Computed values

Calculations on the band of the Si-O stretch of O bonded to Hf and Si (mixed with the Hf-O stretch of O bonded to Hf and Si; one mode per cell) at the reacting site before the step O-HfCl3* + H2 → O-HfHCl2* + HCl (earlier: HfCl4 binds at O-H and loses Cl as HCl) on alpha-cristobalite SiO₂ (101) surface carrying 4.9 × 10¹⁴ single silanols/cm² (1.6 nm² cell) with PBEsol (remark: not checked against measurements; rough, from few k-points) yield a sum of the two in-plane components of the infrared intensity per cell of 300 km/mol.